DFT results

Calculations on BaGe2As2 [P42mc] with r2SCAN+rVV10 yield a minimum Ge–As interatomic distance of 2.42 Å and a minimum Ba–As interatomic distance of 3.38 Å. With HSE06, we obtain for the (Fᵢ + F_O) complex in IGZO [P2/m, monoclinic] (compositionally ordered alloy) (remark: F_i can rearrange into a lower defect) a pair binding energy (Fermi level at the valence band maximum, energy cost of separating the pair) of 0.08 eV, a pair binding energy (Fermi level in the middle of the gap, energy cost of separating the pair) of 0.88 eV, a pair binding energy (Fermi level at the conduction band minimum, energy cost of separating the pair) of 0.88 eV and a pair binding energy (neutral pair from neutral constituents, energy cost of separating the pair) of 2.96 eV. Calculations on Sr2CoRhSi2 [P-4m2] with r2SCAN+rVV10 yield a calculated E_g (monolayer) of 0.00 eV. With r2SCAN, we obtain for the (100) surface of half-Heusler PtYbSb (top layer a half layer of Pt, then YbSb) a workfunction of 4.14 eV. Calculations on the point defect Y_Zr in zircon-type ZrSiO₄ with PBE0 yield a (0/1+) defect level above the top of the valence band of 0.41 eV and a (1-/0) defect level above the top of the valence band of 0.66 eV. Calculations on the (010) surface of LaCa₂SbO₆ [P2₁/c, monoclinic] (top layer O, then O and O, from the bulk band edges) with r2SCAN yield an IP of 5.84 eV. Calculations on Te vacancy in InSiTe3 [C2/m] (site 4i at 0.25 0 0.26) with r2SCAN+rVV10 with HSE06 band edges yield a (1+/2+) defect level above the top of the valence band of 0.30 eV, a (1+/2+) defect level below the bottom of the conduction band of 0.80 eV, a (0/1+) defect level above the top of the valence band of 0.31 eV and a (0/1+) defect level below the bottom of the conduction band of 0.79 eV. Calculations on the (131) surface of Pb₆Se₅ [C2/m, monoclinic] (top layer Pb, then Pb₄Se₅) with r2SCAN+rVV10 yield a surface formation energy of 0.29 J/m². With r2SCAN, we obtain for the (001) surface of Ru₂Si [C2/m, monoclinic] (top layer Ru, then Ru and Si) a Ru surface-atom displacement along the outward normal, referenced to the slab center of -0.12 Å. Calculations on the point defect B_C in 3C-silicon carbide with r2SCAN with HSE06 band edges (remark: further charges may be stable) yield an unpaired-spin count for q = 0 of 1 and an unpaired-spin count for q = -1 of 0.00. With r2SCAN with HSE06 band edges, we obtain for the point defect N_Se in stannite copper zinc germanium selenide [I4̄2m, tetragonal] (in the growth environment that most promotes this defect) (remark: further charges may be stable) a defect formation enthalpy with the Fermi energy at midgap of 2.53 eV. Calculations on LaCeGeCl2 [P3m1] with HSE06 yield a calculated E_g (monolayer) of 0.78 eV. With HSE06, we obtain for Ga vacancy in Ga2TeSe2 [I41md] (remark: further charges may be stable) a (1-/1+) defect level above the top of the valence band of 0.78 eV, a (1-/1+) defect level below the bottom of the conduction band of 1.74 eV, a (2-/1-) defect level above the top of the valence band of 2.06 eV, a (2-/1-) defect level below the bottom of the conduction band of 0.46 eV, a (3-/2-) defect level above the top of the valence band of 2.06 eV and a (3-/2-) defect level below the bottom of the conduction band of 0.46 eV. With r2SCAN, we obtain for the (101̄0) surface of SnPt₂Tb [P6₃/mmc, hexagonal] (top layer a half layer of Sn, then TbPt₂) a surface formation energy of 1.43 J/m². Calculations on the (110) surface of Co₄MgTb [F4̄3m, cubic] (top layer 2 Co, then TbMgCo₂) with r2SCAN yield a workfunction of 3.90 eV. Calculations on the point defect Caᵢ in CuCaN [P4₂/mmc, tetragonal] (in the growth environment that most promotes this defect) with r2SCAN with HSE06 band edges (remark: further charges may be stable) yield a defect formation enthalpy with the Fermi energy at midgap of 3.14 eV. With r2SCAN with HSE06 band edges, we obtain for the point defect Sb_Ge in olivine-type Mg₂GeS₄ (in the growth environment that most promotes this defect) a formation energy E_f of the defect with charge +1 for a Fermi level at the top of the valence band of -0.83 eV, a formation energy E_f of the defect with charge 0 for a Fermi level at the top of the valence band of 1.22 eV and a formation energy E_f of the defect with charge -1 for a Fermi level at the top of the valence band of 3.58 eV. With r2SCAN, we obtain for the (110) surface of A15-type V₃Ge (top layer a half layer of Ge, then V) a scalar surface stress ½ Tr f (positive if tensile) of 2.0 N/m. With r2SCAN with HSE06 band edges, we obtain for the point defect Oᵢ in barium indate [Ima2, orthorhombic] (in the growth environment that most promotes this defect) (remark: further charges may be stable) a defect formation enthalpy with the Fermi energy at midgap of 0.74 eV. With r2SCAN, we obtain for a chemically disordered alloy of FeₓZr₁₋ₓPt₃ (x = 0.5) [Pm3̄m, cubic] a ΔE_mix of 1.2 meV atom⁻¹, an enthalpic interaction parameter of 0.019 eV per shared site, a net spin magnetic moment per atom of 0.00 μB/atom, a density ρ of 17.66 g/cm^3 and a (V − V_Vegard)/V_Vegard of 0.3 %. With r2SCAN, we obtain for the (100) surface of thallium tetrafluoroborate [Pnma, orthorhombic] (top layer F (out of BF₃), then BF₂ (out of BF₃), TlF, TlF, BF₃, BF₃ and TlF, from the bulk band edges) an IP of 8.91 eV. With HSE06, we obtain for the (100) surface of Zn₄P₆N₁₂Se [I4̄3m, cubic] (top layer a half layer of P, then 2 Zn, from the bulk band edges) an IP of 7.24 eV. Calculations on the (001) surface of potassium strontium hexanitrocuprate(II) [Fmmm, orthorhombic] (top layer N, then 2 O, from the bulk band edges) with HSE06 yield an E_vac − E_CBM of 3.64 eV. Calculations on the (310) surface of TaTiO₄ [I4₁md, tetragonal] (top layer 2 O, then TiTa, from the bulk band edges) with r2SCAN+U yield an IP of 5.36 eV. With r2SCAN, we obtain for a dilute Ga solute in Sc5Si3 [P63/mcm] (remark: it replaces Si) a solution energy referenced to the solute chemical potential at saturation of 0.02 eV and a ΔV on adding the solute of 3.3 Å³ per solute atom. Calculations on the (001) surface of Bi₂Co₂NbSc [Pmn2₁, orthorhombic] (top layer Co, then ScBi, from the bulk band edges) with HSE06 yield an E_vac − E_CBM of 3.04 eV. With r2SCAN, we obtain for the (111) surface of antiperovskite SnFe₃C (top layer a half layer of C, then Fe₃Sn) a C surface-atom displacement along the outward normal, referenced to the slab center of -0.16 Å. With r2SCAN, we obtain for the C_Mg + Mg_C antisite pair in antifluorite dimagnesium carbide (charge: 0) (remark: ends as another defect, in which an exchanged atom lies far from the site that it was given) a swap energy ΔE_swap for two nearby atoms of 5.07 eV. With r2SCAN, we obtain for the (001) surface of SmPd2Ge2 [I4/mmm] (ending in half a plane of Sm over Ge) a surface formation energy of 1.42 J/m². With HSE06, we obtain for the point defect Mn_W in 2H-tungsten diselenide [P6₃/mmc, hexagonal] a ZPL energy for hole capture by the -1 charge state of 0.93 eV, a structural relaxation energy after a defect of charge -1 captures a hole of 0.05 eV, an emission maximum assuming radiative hole capture by a center of charge -1 of 0.88 eV and an emission linewidth at 300 K for hole capture by the -1 charge state of 0.12 eV. With r2SCAN, we obtain for the point defect V_Hf in HZO [Pc, monoclinic] (compositionally ordered alloy) (remark: v_Hf(0) can rearrange into a lower defect; the host may rearrange around v_Hf(0); the host may rearrange around v_Hf(-1); v_Hf can rearrange into a lower defect) a (1-/0) defect level above the top of the valence band of 0.69 eV. Calculations on the (103) surface of Pd₂YbGe₂ [I4/mmm, tetragonal] (top layer Pd, then Ge) with r2SCAN yield a surface formation energy of 0.96 J/m².